At the r2SCAN level, YHf2Ir3 in P4/mmm shows a mean atomic volume of 18.4 Å³ per atom.

At the r2SCAN level, RuGaO4 in P21/c, #14 shows a C44 of 151 GPa, a C55 of 110 GPa, a C66 of 160 GPa, a C15 of 50.8 GPa, a C25 of -26.6 GPa and a C35 of 28.3 GPa.

At the r²SCAN+U+rVV10 shifted to the HSE06 gap level, HfVCl6 in P-31c shows a long-wavelength refractive index of 1.91, an ion-clamped dielectric constant of 3.64, a refractive index n (λ = 589 nm) of 1.96, an optical birefringence (λ → ∞) of 0.059, a 589 nm birefringence of 0.080 and a ν_d of 21.

At the r²SCAN+rVV10 level, C18H14FNO4 in P21, #4 shows an average electron effective mass of 5.20 m_0.

At the r2SCAN level, Mg4Sr in I4/m, #87 shows a density of states at the Fermi energy of 0.42 per eV per atom.

At the r2SCAN level, FeSn3 in I41/acd shows a ΔE_f of 0.16 eV/atom.

At the r2SCAN level, Y4Ir3 in R-3m shows a spectral extent of optical hyperbolicity of 0.00 eV and an avg. Im ε_inter for λ from 800 to 2500 nm of 28.

At the HSE06 level, CuCeBaSeS2 in Cmcm, #63 shows a computed direct band gap of 2.34 eV.

At the r2SCAN level, Nb2Ta3B6 in Cmmm, #65 shows a Ta 5d PDOS per atom integrated over occupied states of 3.9, a normalized first moment of the occupied Ta 5d projected density of states about E_F of -3.97 eV, a Nb 4d PDOS per atom integrated over occupied states of 4.1, a normalized first moment of the occupied Nb 4d projected density of states about E_F of -3.34 eV, a B 2p PDOS per atom integrated over occupied states of 2.5 and a normalized first moment of the occupied B 2p projected density of states about E_F of -5.35 eV.

At the r²SCAN+U+rVV10 level, Na2SrMnBr8 in P2/m shows a total magnetic moment per atom of 0.25 μB/atom.

At the r2SCAN level, Ir2BaB2 in I4/mmm, #139 shows a Re ε_r at 633 nm wavelength of 6.7 and an absorptive part ε_2 of the complex permittivity for 633 nm light of 8.9.

According to r²SCAN+rVV10, SmTlGeS4 in P21/m, #11 has a mean Bader charge on thallium atoms of 0.71 e, a mean Bader charge on samarium atoms of 1.97 e, a mean Bader charge on germanium atoms of 1.39 e and a mean Bader charge on sulfur atoms of -1.02 e.